DFT results

[r2SCAN meta-GGA] ZnGe0.5Si0.5P2 (space group I-42d), chemically disordered alloy: E_mix = 1.3 meV/atom, regular-solution interaction parameter = 0.021 eV per shared site, volumetric mass density = 3.80 g cm⁻³, relative volume of mixing ΔV_mix/V_Vegard = 0.0 %
[r2SCAN+U] YV0.875Al0.125O3 (space group Pnma), random alloy: E_mix = 4.5 meV/atom, regular-solution interaction parameter = 0.206 eV per shared site, net spin magnetization = 0.35 Bohr magnetons per atom, volumetric mass density = 5.50 g cm⁻³, relative volume of mixing ΔV_mix/V_Vegard = 0.1 %
[r2SCAN meta-GGA] AgGa0.233In0.767O2 (space group R-3m), chemically disordered alloy: E_mix = 14.4 meV/atom, regular-solution interaction parameter = 0.323 eV per shared site, volumetric mass density = 7.21 g cm⁻³, relative volume of mixing ΔV_mix/V_Vegard = -0.1 %
[r2SCAN meta-GGA] Ca0.25Sc0.75Cu2Si2 (space group I4/mmm), chemically disordered alloy: E_mix = 5.3 meV/atom, regular-solution interaction parameter = 0.142 eV per shared site, volumetric mass density = 5.07 g cm⁻³, relative volume of mixing ΔV_mix/V_Vegard = -0.1 %
[r2SCAN+rVV10] MgTeSe (25% Se) (space group P6_3mc), chemically disordered alloy: E_mix = 11.5 meV/atom, regular-solution interaction parameter = 0.123 eV per shared site, volumetric mass density = 3.69 g cm⁻³, relative volume of mixing ΔV_mix/V_Vegard = -0.2 %
[r2SCAN+rVV10] Nb3Te3S (space group P63/m), random alloy: E_mix = 46.0 meV/atom, regular-solution interaction parameter = 0.429 eV per shared site, volumetric mass density = 6.74 g cm⁻³, relative volume of mixing ΔV_mix/V_Vegard = 0.9 %
[r2SCAN+U] Ni0.25Mg0.75MoO4 (space group P2/c), chemically disordered alloy: E_mix = 0.7 meV/atom, regular-solution interaction parameter = 0.022 eV per shared site, net spin magnetization = 0.00 Bohr magnetons per atom, volumetric mass density = 4.93 g cm⁻³, relative volume of mixing ΔV_mix/V_Vegard = 0.0 %
[r2SCAN+U] La0.25Y0.75VO3 (space group P2_1/c), chemically disordered alloy: E_mix = 14.2 meV/atom, regular-solution interaction parameter = 0.380 eV per shared site, net spin magnetization = 0.40 Bohr magnetons per atom, volumetric mass density = 5.77 g cm⁻³, relative volume of mixing ΔV_mix/V_Vegard = 0.2 %
[r2SCAN meta-GGA] Nb0.75Au0.25 (space group Im-3m), chemically disordered alloy: E_mix = -57.7 meV/atom, regular-solution interaction parameter = -0.308 eV per shared site, volumetric mass density = 11.1 g cm⁻³, relative volume of mixing ΔV_mix/V_Vegard = -0.7 %
[r2SCAN+rVV10] GaSbAs (11.1% As) (space group F-43m), chemically disordered alloy: E_mix = 9.0 meV/atom, regular-solution interaction parameter = 0.183 eV per shared site, volumetric mass density = 5.58 g cm⁻³, relative volume of mixing ΔV_mix/V_Vegard = 0.0 %
[r2SCAN meta-GGA] Cu2Ti0.75La0.25In (space group Fm-3m), chemically disordered alloy: E_mix = 36.2 meV/atom, regular-solution interaction parameter = 0.773 eV per shared site, volumetric mass density = 8.03 g cm⁻³, relative volume of mixing ΔV_mix/V_Vegard = 0.5 %
[r2SCAN meta-GGA] Al1.5Y0.5O3 (space group R-3c), random alloy (remark: The cell didn't keep the structure that is given, since its atoms moved up to 1.3 Å from their sites, so its values are those of a distorted form): E_mix = 136.0 meV/atom, regular-solution interaction parameter = 1.813 eV per shared site, volumetric mass density = 4.39 g cm⁻³, relative volume of mixing ΔV_mix/V_Vegard = 2.8 %
[r2SCAN+rVV10] Cd0.875Rh0.125Se (space group P63mc), random alloy: E_mix = 73.6 meV/atom, regular-solution interaction parameter = 1.346 eV per shared site, net spin magnetization = 0.09 Bohr magnetons per atom, volumetric mass density = 5.79 g cm⁻³, relative volume of mixing ΔV_mix/V_Vegard = 0.2 %
[r2SCAN meta-GGA] Cu2Zn0.667Mg0.333SiSe4 (space group Pmn2_1), chemically disordered alloy: E_mix = 1.2 meV/atom, regular-solution interaction parameter = 0.043 eV per shared site, volumetric mass density = 5.07 g cm⁻³, relative volume of mixing ΔV_mix/V_Vegard = 0.0 %
[r2SCAN+rVV10] Mo0.5W0.5Se2 (space group P6_3/mmc), chemically disordered alloy: E_mix = -1.3 meV/atom, regular-solution interaction parameter = -0.016 eV per shared site, volumetric mass density = 7.98 g cm⁻³, relative volume of mixing ΔV_mix/V_Vegard = 0.0 %
[r2SCAN meta-GGA] Ba0.25Sr1.75SiO4 (space group Pnma), random alloy (remark: The cell didn't keep the structure that is given, since the atoms of one kind of site moved 0.35 Å together, so its values are those of a distorted form): E_mix = 1.7 meV/atom, regular-solution interaction parameter = 0.055 eV per shared site, volumetric mass density = 4.65 g cm⁻³, relative volume of mixing ΔV_mix/V_Vegard = 0.9 %
[r2SCAN meta-GGA] RuSi0.733Al0.267 (space group Pm-3m), chemically disordered alloy: E_mix = -67.5 meV/atom, regular-solution interaction parameter = -0.690 eV per shared site, volumetric mass density = 8.56 g cm⁻³, relative volume of mixing ΔV_mix/V_Vegard = -0.8 %
[r2SCAN meta-GGA] W0.75Fe0.25 (space group Im-3m), random alloy: E_mix = 152.8 meV/atom, regular-solution interaction parameter = 0.815 eV per shared site, net spin magnetization = 0.61 Bohr magnetons per atom, volumetric mass density = 16.81 g cm⁻³, relative volume of mixing ΔV_mix/V_Vegard = 1.4 %
[r2SCAN meta-GGA] SrZr0.5Sn0.5O3 (space group I4/mcm), chemically disordered alloy (remark: The cell didn't keep the structure that is given, since the atoms of one kind of site moved 0.34 Å together, so its values are those of a distorted form): E_mix = -12.6 meV/atom, regular-solution interaction parameter = -0.252 eV per shared site, volumetric mass density = 5.88 g cm⁻³, relative volume of mixing ΔV_mix/V_Vegard = 0.1 %
[r2SCAN meta-GGA] Co21GaTiB6 (space group Fm-3m), chemically disordered alloy: E_mix = -0.6 meV/atom, regular-solution interaction parameter = -0.034 eV per shared site, net spin magnetization = 0.90 Bohr magnetons per atom, volumetric mass density = 8.37 g cm⁻³, relative volume of mixing ΔV_mix/V_Vegard = 0.0 %
[r2SCAN meta-GGA] BiV0.25As0.75O4 (space group I41/a), random alloy: E_mix = -1.0 meV/atom, regular-solution interaction parameter = -0.031 eV per shared site, volumetric mass density = 7.47 g cm⁻³, relative volume of mixing ΔV_mix/V_Vegard = 0.0 %
[r2SCAN meta-GGA] Al0.933Mn0.067As (space group F-43m), chemically disordered alloy: E_mix = 13.5 meV/atom, regular-solution interaction parameter = 0.434 eV per shared site, net spin magnetization = 0.13 Bohr magnetons per atom, volumetric mass density = 3.76 g cm⁻³, relative volume of mixing ΔV_mix/V_Vegard = 0.1 %
[r2SCAN meta-GGA] Sc0.631Y0.369N (space group Fm-3m), random alloy: E_mix = 63.2 meV/atom, regular-solution interaction parameter = 0.543 eV per shared site, volumetric mass density = 4.94 g cm⁻³, relative volume of mixing ΔV_mix/V_Vegard = 0.8 %
[r2SCAN meta-GGA] LaCu0.25Pt0.75Ge2 (space group Cmcm), chemically disordered alloy: E_mix = 3.8 meV/atom, regular-solution interaction parameter = 0.081 eV per shared site, volumetric mass density = 8.85 g cm⁻³, relative volume of mixing ΔV_mix/V_Vegard = 0.1 %
[r2SCAN+rVV10] Mo0.95Pt0.05S2 (space group R3m), chemically disordered alloy: E_mix = 24.5 meV/atom, regular-solution interaction parameter = 1.549 eV per shared site, net spin magnetization = 0.00 Bohr magnetons per atom, volumetric mass density = 5.02 g cm⁻³, relative volume of mixing ΔV_mix/V_Vegard = 0.9 %
[r2SCAN meta-GGA] Gd0.25Er0.75PdSi (space group Pmmn), chemically disordered alloy: E_mix = 1.9 meV/atom, regular-solution interaction parameter = 0.031 eV per shared site, volumetric mass density = 8.98 g cm⁻³, relative volume of mixing ΔV_mix/V_Vegard = 0.0 %
[r2SCAN+rVV10] CuGaTeSe (space group I-42d), chemically disordered alloy: E_mix = 19.2 meV/atom, regular-solution interaction parameter = 0.154 eV per shared site, volumetric mass density = 5.85 g cm⁻³, relative volume of mixing ΔV_mix/V_Vegard = 0.1 %
[r2SCAN meta-GGA] Hf2Si0.75Ni0.25 (space group I4/mcm), random alloy: E_mix = 34.5 meV/atom, regular-solution interaction parameter = 0.552 eV per shared site, net spin magnetization = 0.00 Bohr magnetons per atom, volumetric mass density = 11.81 g cm⁻³, relative volume of mixing ΔV_mix/V_Vegard = 0.5 %
[r2SCAN meta-GGA] Cu0.25Ag0.75AlSe2 (space group I-42d), chemically disordered alloy: E_mix = 7.2 meV/atom, regular-solution interaction parameter = 0.153 eV per shared site, volumetric mass density = 4.91 g cm⁻³, relative volume of mixing ΔV_mix/V_Vegard = -0.1 %
[r2SCAN meta-GGA] Lu2Ru0.25Sn1.75O7 (space group Fd-3m), random alloy: E_mix = 2.9 meV/atom, regular-solution interaction parameter = 0.146 eV per shared site, net spin magnetization = 0.00 Bohr magnetons per atom, volumetric mass density = 8.53 g cm⁻³, relative volume of mixing ΔV_mix/V_Vegard = 0.0 %
[r2SCAN meta-GGA] Li0.25Ag0.75TaO3 (space group R3c), random alloy: E_mix = 16.9 meV/atom, regular-solution interaction parameter = 0.450 eV per shared site, volumetric mass density = 8.69 g cm⁻³, relative volume of mixing ΔV_mix/V_Vegard = 1.7 %
[r2SCAN+U] GdTi0.75Cr0.25O3 (space group Pnma), chemically disordered alloy: E_mix = 3.4 meV/atom, regular-solution interaction parameter = 0.092 eV per shared site, net spin magnetization = 1.10 Bohr magnetons per atom, volumetric mass density = 7.21 g cm⁻³, relative volume of mixing ΔV_mix/V_Vegard = 0.1 %